| Crystal | Space group | Theory | Energy difference ΔE with respect to the R-3m phase [meV per atom] |
|---|---|---|---|
| silver aluminum oxide (AgAlO2) | I-42d, tetragonal | DFT (r2SCAN) | 86.93 |